Crystal, System, Functional, Remark, Result
gas-phase silylation reaction WBr5 + SiH4 → W(SiH3)Br4 + HBr, -, PW6B95-D3(BJ)//ωB97X-D3(BJ), not checked against measurements; a structure keeps a stray imaginary mode; strong spin-orbit coupling is left out, activation enthalpy at 298 K relative to the separated reactants on the doublet surface 89.1 kJ mol⁻¹
gas-phase reaction AlH2(EtCp) → AlH2(CH3) + cyclo[C(CH2)CHCHCHCH], -, rev-vdW-DF2//PBE0-D3(BJ), "the same calculation in ωB97M-V missed its lab check on main-group barriers; a bond opens before this saddle, over an unknown barrier", ΔH‡ at 298 K for one step 169.9 kJ mol⁻¹
gas-phase silylation SiH2Cl2 + SiH2Cl2 → SiH2ClSiHCl2 + HCl, -, CCSD(T)//ωB97X-D3(BJ), not checked against measurements, activation enthalpy at 298 K relative to the separated reactants on the singlet surface 255.9 kJ mol⁻¹
gas-phase reaction TiH4 + H2S → TiH3(SH) + H2, -, CCSD(T)//ωB97M-V, not checked against measurements; the reactants first form a complex; a lower saddle may have been missed; the barrier from the reactants' complex may be much higher, "Δ‡H (one step, 298 K, from separated reactants) -36.1 kJ mol⁻¹"
the gas-phase reaction Al(C2H5)2(CH3O) → AlH(C2H5)2 + HCHO, -, optB88-vdW//PBE0-D3(BJ), the same calculation in ωB97M-V missed its lab check on main-group barriers; the saddle lies below the separated products, ΔH‡ at 298 K for one step 168.4 kJ mol⁻¹
the gas-phase reaction Ta(NtBu)(NMe2)3 + HF → Ta(NtBu)F(NMe2)2 + HNMe2, -, ωB97M(2)//PBE0-D3(BJ), not checked against measurements; the reactants first form a complex; the barrier from the reactants' complex may be much higher, "Δ‡H (one step, 298 K, from separated reactants) -30.9 kJ mol⁻¹"
gas-phase silylation reaction WF6 + SiHCl3 → W(SiCl3)F5 + HF, -, r2SCAN-D4//ωB97X-D3(BJ), not checked against measurements, activation enthalpy at 298 K relative to the separated reactants on the singlet surface 214.9 kJ mol⁻¹
gas-phase reaction MoOCl4 + Si(OOH)(OSiH3)3 → MoO(OOSi(OSiH3)3)Cl3 + HCl, second reactant: a molecular model of a hydroperoxide; surface modeled: silica, PW6B95-D3(BJ)//ωB97X-D3(BJ), not checked against measurements, activation enthalpy at 298 K relative to the separated reactants on the singlet surface 7.5 kJ mol⁻¹
the gas-phase reaction GeH3Me → GeH2 + CH4, -, ωB97M(2)//PBE0-D3(BJ), the same calculation in ωB97M-V missed its lab check, "enthalpy of activation, ΔH‡, at T = 298 K for one step 260.8 kJ mol⁻¹"
gas-phase silylation reaction SiCl4 + SiH2Cl2 → SiHCl2SiCl3 + HCl, -, PW6B95-D3(BJ)//ωB97X-D3(BJ), not checked against measurements, activation enthalpy at 298 K relative to the separated reactants on the singlet surface 265.5 kJ mol⁻¹
the gas-phase reaction Ti(N(CH3)2)4 → TiH(N(CH3)2)3 + CH3NCH2, -, r2SCAN-D4//PBE0-D3(BJ), the same calculation in ωB97M-V missed its lab check on main-group barriers, ΔH‡ at 298 K for one step 198.1 kJ mol⁻¹
the gas-phase oxygen transfer MoOCl3 + CO → MoCl3 + CO2, -, PW6B95-D3(BJ)//ωB97X-D3(BJ), the same calculation in ωB97M-V missed its lab check on activation energies, enthalpy change from separated reactants to the quartet-path TS at 298 K 234.7 kJ mol⁻¹
gas-phase silylation reaction Ni(CH2CHCH2)2 + SiH4 → Ni(CH2CHCH2)(SiH3) + CH3CHCH2, -, r2SCAN-D4//ωB97X-D3(BJ), not checked against measurements; the saddle lies below the separated products, activation enthalpy at 298 K relative to the separated reactants on the singlet surface 34.3 kJ mol⁻¹
the gas-phase reaction NbMe5 + H2O → NbMe4(OH) + CH4, -, PBE0-D3(BJ), not checked against measurements; the barrier from the reactants' complex may be much higher, "Δ‡H (one step, 298 K, from separated reactants) 12.7 kJ mol⁻¹; S(TS) − ΣS(separated reactants) at 298 K and 1 bar, one step -167 J/(mol K)"
gas-phase reaction BiF3 + H2O → BiF2(OH) + HF, -, ωB97M(2)//PBE0-D3(BJ), not checked against measurements; the saddle lies below the separated products; the barrier from the reactants' complex may be much higher, "Δ‡H (one step, 298 K, from separated reactants) 9.5 kJ mol⁻¹"
gas-phase reaction Mo(NtBu)2(OiPr)2 → Mo(NtBu)2(OH)(OiPr) + propene, -, ωB97M-V//PBE0-D3(BJ), not checked against measurements, "enthalpy of activation, ΔH‡, at T = 298 K for one step 243.8 kJ mol⁻¹; one-step free-energy barrier, ΔG‡, at T = 298 K and p = 1 bar 241 kJ mol⁻¹; one-step free-energy barrier, ΔG‡, at T = 500 K and p = 1 bar 239 kJ mol⁻¹; one-step free-energy barrier, ΔG‡, at T = 700 K and p = 1 bar 236 kJ mol⁻¹"
gas-phase reaction Ni(dmap)2 + H2O → Ni(OH)(dmap) + Hdmap, dmap: 1-dimethylamino-2-propoxo, ωB97M-V//PBE0-D3(BJ), not checked against measurements; the saddle lies below the separated products; a ground state's spin is unsure; spin-contaminated; the products need a change of spin; the barrier from the reactants' complex may be much higher, "Δ‡H (one step, 298 K, from separated reactants) 29.5 kJ mol⁻¹; one-step free-energy barrier at T = 298 K and p = 1 bar, measured from the isolated reactants 74 kJ mol⁻¹; one-step free-energy barrier at T = 500 K and p = 1 bar, measured from the isolated reactants 105 kJ mol⁻¹; one-step free-energy barrier at T = 700 K and p = 1 bar, measured from the isolated reactants 135 kJ mol⁻¹"
gas-phase reaction Mo(CH2CHCH2)4 → Mo(CH2CHCH2)2(CH2CHCH) + CH3CHCH2, -, RPBE//PBE0-D3(BJ), the same calculation in ωB97M-V missed its lab check on main-group barriers, ΔH‡ at 298 K for one step 213.4 kJ mol⁻¹
the gas-phase protolysis WCl5 + (CH3)2NNH2 → W(CH3N(CH3)NH)Cl4 + HCl, -, PBE0-D3(BJ)//ωB97X-D3(BJ), the same calculation in ωB97M-V missed its lab check on activation energies; strong spin-orbit coupling is left out, activation enthalpy at 298 K relative to the separated reactants on the doublet surface -40.8 kJ mol⁻¹
gas-phase reaction BCl3 + N2H4 → BCl2NHNH2 + HCl, -, PW6B95-D3(BJ)//ωB97X-D3(BJ), the same calculation in ωB97M-V missed its lab check on activation energies, activation enthalpy at 298 K relative to the separated reactants on the singlet surface 5.8 kJ mol⁻¹
gas-phase silylation Cu(hfac)(vtms) + SiH4 → Cu(SiH3)(vtms) + Hhfac, "Hhfac: hexafluoroacetylacetone (enol), hfac: hexafluoroacetylacetonate, vtms: vinyltrimethylsilane, SiC5H12", PW6B95-D3(BJ)//ωB97X-D3(BJ), not checked against measurements; the saddle lies below the separated products, activation enthalpy at 298 K relative to the separated reactants on the singlet surface 134.3 kJ mol⁻¹
gas-phase reaction PH2(OH) → PH + H2O, -, PBE0-D3(BJ), not checked against measurements; the products need a change of spin, "enthalpy of activation, ΔH‡, at T = 298 K for one step 265.0 kJ mol⁻¹; entropy of activation at 298 K and 1 bar (one step) 5 J/(mol K)"
the gas-phase reaction Al(CH2CHCH2)(CH3)2 → Al(CH3) + CH3CH2CHCH2, -, rev-vdW-DF2//PBE0-D3(BJ), the same calculation in ωB97M-V missed its lab check on main-group barriers, ΔH‡ at 298 K for one step 224.4 kJ mol⁻¹
the gas-phase reaction BH2(NMe2) → BH3 + MeN=CH2, -, r2SCAN-D4//ωB97M-V, not checked against measurements; the saddle lies below the separated products, "enthalpy of activation, ΔH‡, at T = 298 K for one step 222.5 kJ mol⁻¹"